According to DFT-HSE06, a Si atom (bonded to 3 Si at 2.35 to 2.50 Å; 2.1 Å from the defect's centre; 3.7 Å into the Si from the interface) at a Si vacancy (charge 0; 4.8 Å into the Si from the interface) in a stack of model 3 of the SiO2/Si(001) interface (remark: one small model of the interface) has a ground-state Si partial charge from intrinsic atomic orbitals of 0.00 e.
At the DFT-HSE06 level, a Si atom (bonded to 4 O at 1.61 to 1.64 Å; 4.6 Å into the amorphous SiO2 from the interface) in a stack of SiO2 on 3C-SiC(001) (remark: one small model of the interface) shows a ground-state Si partial charge from intrinsic atomic orbitals of 1.83 e.
At the DFT-HSE06 level, a Si atom (bonded to 3 O at 1.62 to 1.63 Å and 1 Si at 2.55 Å; 1.3 Å from the defect's centre; 5.3 Å into the amorphous SiO2 from the interface) at an O vacancy (charge 0; 5.5 Å into the amorphous SiO2 from the interface) in a stack of SiO2 on (110)-oriented Si0.75Ge0.25 strained to match the silicon lattice (remark: one small model of the interface) shows a ground-state Si partial charge from intrinsic atomic orbitals of 1.43 e.